Within PBEsol on rescaled r²SCAN geometries, the Ta_Ru-C_i pair in Ru [P6$_{3}$/mmc, No. 194] (96-site supercell, pair separation 3.60 Å, 2 common host neighbors, C coordinated by 6 Ru) (remark: not checked against measurements) is found to have a binding energy (positive if they attract) of 0.092 eV.
Within RPBE on rescaled r²SCAN geometries, the Mg_Mo-C_i pair in Mo [Im$\bar{3}$m, No. 229] (108-site supercell, pair separation 2.24 Å, 4 common host neighbors, C coordinated by 5 Mo) (remark: not checked against measurements; the interaction reaches far, so further shells and periodic images may matter) is found to have a binding energy (positive if they attract) of 0.119 eV.